First-principles data

We ran r2SCAN with HSE06 band edges on O_i in dolomite (CaMg(CO3)2) (in the growth environment that most promotes this defect) (remark: further charges may be stable) and found that its energy of defect formation with the Fermi level at the gap centre is 2.06 eV.
We ran r2SCAN+rVV10 with HSE06 band edges on Mg on In's site in BiIn2GaS6 in P21/m (site 2e at 0.24 0.25 0.78) (remark: further charges may be stable) and found that its E(-/0) - E_VBM is 0.38 eV and its E_CBM - E(-/0) is 2.34 eV.
We ran r2SCAN on a dilute Sn solute in Zr3Te in I-4 (remark: it replaces Te) and found that its enthalpy of solution at saturation is -0.02 eV and its solute relaxation volume is 1.9 Å³ per solute atom.
We ran r2SCAN on a single silicon impurity atom in FePd2 in I4/mmm, No. 139 (remark: it replaces Fe) and found that its enthalpy of solution at saturation is 0.44 eV and its solute relaxation volume is 0.1 Å³ per solute atom.
When Cd_Se in CdBe2Se3 in Fdd2, No. 43 (Wyckoff position 16b at (0.03, 0.42, 0.62)) is calculated with r2SCAN with HSE06 band edges, the no-phonon line energy for electron trapping by the defect in charge state +2 is 1.69 eV, the E_rel (e⁻ capture at q = +2) is 0.48 eV, the mean phonon energy ħω for electron capture at q = +2 is 26 meV, the classical NMP barrier (e⁻ capture, initial charge state +2) is 0.75 eV, the vertical emission energy for radiative electron capture by the +2 state is 1.21 eV and the PL FWHM (300 K, electron capture, initial charge +2) is 0.39 eV.
We ran r2SCAN on the (10-10) YbAuIn surface in P-62m, No. 189 (terminated by In over Au) and found that its vacuum work function is 4.11 eV.
When ZrMnP in Pnma, No. 62 is calculated with r2SCAN, the atomic volume is 14.8 Å³/atom.
When LaTa3O9 in C2/m, No. 12 is calculated with r2SCAN with HSE06 band edges, the p-type doping limit above the VBM is 2.42 eV.
We ran HSE06 on interstitial H in Bi4In2S9 in P-3c1 and found that its E(-/+) - E_VBM is 1.14 eV and its E_CBM - E(-/+) is 0.12 eV.
When the (100) surface of Na4UO5 in I4/m (ending in Na over O and Na) is calculated with r2SCAN, the surface energy per unit area is 0.81 J m⁻².
We ran r2SCAN with HSE06 band edges on Mg_Al in beta-SrAl2O4 in P6_3, No. 173 (Wyckoff position 6c at (0.02, 0.34, 0.7)) and found that its no-phonon line energy for electron trapping by the defect in charge state 0 is 4.06 eV, its E_rel (e⁻ capture at q = 0) is 1.44 eV, its mean phonon energy ħω for electron capture at q = 0 is 60 meV, its classical NMP barrier (e⁻ capture, initial charge state 0) is 1.19 eV, its vertical emission energy for radiative electron capture by the 0 state is 2.62 eV and its PL FWHM (300 K, electron capture, initial charge 0) is 0.76 eV.
We ran r2SCAN on the (111) Ru2FeAl surface in Fm-3m, No. 225 (terminated by half a plane of Ru over Fe) and found that its vacuum work function is 4.26 eV.